Computed values

We ran DFT-PBEsol on full-Heusler Co₂FeGa and found that its average DOS within approximately ±0.4 eV of the Fermi level is 0.510 states/eV per atom, its spin polarization ratio near the Fermi energy is -14.19 %, its largest atomic spin magnetic moment is 2.721 μ_B, its magnetocrystalline anisotropy energy E_MCA (positive favors an easy axis) is 0.000 meV/atom, its magnetocrystalline anisotropy energy per unit volume (positive values favor an easy axis) is 0.000 MJ/m³ and its M_orb for the most magnetic atomic species is 0.051 μ_B.
We ran SevenNet-l3i5 (machine-learned potential) on Ag₂InGaO₄ in P2/c, no. 13 (2 + 2 superlattice) and found that its ΔEf is -1.13 eV per atom.